DFT results

HSE06+D3(BJ) gives 1T-tantalum(IV) sulfide ([11-20] axis strained uniaxially by +2.4%) an electronic density of states near the Fermi level (within about 0.2 eV) of 0.431 states/eV per atom, a Fermi velocity averaged over the Fermi surface of 6.137 10⁵ m/s, a strain energy per atom of 6.067 meV per atom and an axial stress under uniaxial loading (tensile positive) of 4.439 GPa. r²SCAN predicts that MgTiRhAl (F-43m, no. 216) has an average volume per atom of 15.1 A^3/atom. r2SCAN+rVV10 gives IrPdO2 (R-3m, no. 166) an average volume per atom of 12.5 A^3/atom. r²SCAN predicts that AlB2P3 (P3m1, no. 156) has a mass density of 2.711 g/cm3, an average nearest-neighbor distance of 2.029 Å, a cell length a of 3.409 Å, a c lattice constant of 8.613 Å and a mean first-shell distance at the P site of 2.093 Å. PBEsol gives Rb2K2BeAsP (R3m) (-2% uniaxial strain along [11-20]) (remark: doubtful) an average high-frequency dielectric constant of 4.611 and a n∞ (orientational average) of 2.147. OFR2 predicts that YZn2Ga2 (Fmmm, no. 69) has an electronic density of states near the Fermi level (within about 0.4 eV) of 0.246 states/eV per atom. PBEsol+U+SOC predicts that NiSc2S4 (C2/m, no. 12) (remark: not the ground state) has a magnetization M of 0.00 μB/atom. HSE06 gives ZnInGaS4 (I-4, no. 82) (remark: without LO-TO splitting) a highest-frequency Γ mode without LO–TO splitting of 361 cm-1. PBEsol predicts that InGa3As2P2 (Amm2) has a heat of formation of -0.29 eV per atom. HSE06 gives IrPtRu2Ni4Si4 (I4mm, no. 107) a magnetization M of 0.34 μB/atom. PBEsol predicts that Sr2AgCu (R3m, no. 160) (remark: without LO-TO splitting) has a highest-frequency Γ mode without LO–TO splitting of 175 cm-1. r²SCAN gives YLu3Sb2Te2 (Cm) an average volume per atom of 28.3 A^3/atom.